First-principles data

compound	system	method	remark	energy above the lowest structure found for this film [meV per cation]
a free-standing (111) film of 3 cation layers cut from polar orthorhombic (Pca21) ZrO2	polar axis c, with 4 × (O replaced by 2 F) on each face per 46 Å² cell	r2SCAN+rVV10	not checked against measurements; includes the effect of the field from its faces' net charge; it may have no barrier to the lower form; only metastable	69